{"formula": "an O vacancy with added 2 H near the interface of SiO2 on relaxed Si0.25Ge0.75(001)", "case": "0.0 Å into the amorphous SiO2 from interface 1", "xc": "TASK", "remark": "one site in one model; shallow levels aren't counted", "q (E_VBM ≤ EF ≤ E_CBM, Si0.25Ge0.75) [e]": 0.00}